According to PBEsol, In3Al2GaN3As3 (Cm) has a mean distance from the N site to its 4 nearest neighbours of 2.168 Å.
At the PBE level, In8N5Sb3 (Pm) shows a mean distance from the N site to its 4 nearest neighbours of 2.273 Å.
At the PBEsol level, Ga4Al4N7Sb (Pm) shows a mean distance from the N site to its 4 nearest neighbours of 1.964 Å.
According to PBEsol, InGa4N3Sb2 (Cm) has a mean distance from the N site to its 4 nearest neighbours of 2.011 Å.
At the r2SCAN level, Ga2AlNAs2 (Cm) shows a mean distance from the N site to its 4 nearest neighbours of 2.029 Å.
According to PBE, InGaAl2N4 (Pm) has a mean distance from the N site to its 4 nearest neighbours of 1.997 Å.
According to r2SCAN, In4Al2N3Sb3 (Cm) has a mean distance from the N site to its 4 nearest neighbours of 2.126 Å.
According to PBEsol, Mg2N2O7 (C2/m) has a mean distance from the N site to its 4 nearest neighbours of 1.444 Å.
At the PBEsol level, In5GaN3As3 (Cm) shows a mean distance from the N site to its 4 nearest neighbours of 2.218 Å.